DFT results

[DFT-LDA] Ba2ZrTiO6 [P4/mmm], +1% biaxial strain in the (100) plane: effective mass of electrons = 0.60 m0
[MEAM (force field)] PtNi5 [Cmmm], +2% uniaxial strain along [001], other dimensions held: strain energy per atom = 3.675 meV per atom, uniaxial tensile stress (negative in compression) = 4.956 GPa
[DFT-LDA] Mo2SeTe3 [P3m1], +1.5% uniaxial strain along [11-20]: volume per atom = 22.7 Å³/atom
[r2SCAN meta-GGA] Ba4RbSb3O [I4/mcm]: calculated direct band gap = 1.280 eV
[r²SCAN+rVV10] θ-Al2Cu [I4/mcm] (remark: doubtful: it includes the strain energy of another functional's geometry): heat of formation = -0.15 eV per atom; vs experiment: formation enthalpy = -9.75 kcal/mol (298 K)
[DFT (PBEsol)] ZrVSiGe [Pmm2]: volume per atom = 15.9 Å³/atom
[DFT (PBE)] InKS2 [R-3m]: static relative permittivity = 13.9
[HSE06@PBE] Zr2PbBaO6 [Cm]: calculated E_gap = 5.32 eV
[DFT (PBE)] In3BN4 [Cmc2_1]: heat of formation = 0.13 eV per atom
[DFT (PBEsol)] Ge2SiN4 [I-42d]: cell parameter a = 6.735 Å, lattice constant c = 6.615 Å, density = 5.077 g cm⁻³, mean NN distance = 1.774 Å, smallest first-neighbour distance of germanium = 1.850 Å, largest Ge–ligand distance in the first coordination shell = 1.850 Å
[DFT (PBEsol)] orthorhombic CsPbBr3 [Pnma], +2% uniaxial strain along [100] (remark: doubtful: the result may have an error that comes from the set-up or the analysis): effective mass of electrons = 0.67 m0
[DFT (PBEsol)] VMoSi4 [Cmmm]: electronic DOS in a window of about ±0.2 eV centered on the Fermi energy = 0.358 states/eV per atom